First-principles data

With r2SCAN+U, we obtain for Rb3U2PuO9 (P3m1) a n(Rb 4p) per atom summed over filled states of 5.9, a normalized first moment of the occupied Rb 4p projected density of states about the VBM of -9.76 eV, a n(U 6d) per atom summed over filled states of 1.7, a normalized first moment of the occupied U 6d projected density of states about the VBM of -3.74 eV, a n(U 5f) per atom summed over filled states of 2.5 and a normalized first moment of the occupied U 5f projected density of states about the VBM of -2.13 eV.